DFT results

trigonal Ag25 Bi3 O18 in P-3, C on the O site, 6g, (x, y, z) = (0.08, 0.17, 0.7), μi fixed by the compound's decomposition phases
functional: r2SCAN with HSE06 band edges
remark: further charges may be stable
E_form (EF at midgap): 5.96 eV

tetragonal Be1 C1 N2 in I-42d, Cu on the Be site, Δμ from equilibrium with the host's decomposition products
functional: r2SCAN with HSE06 band edges
E_form (EF at midgap): 1.36 eV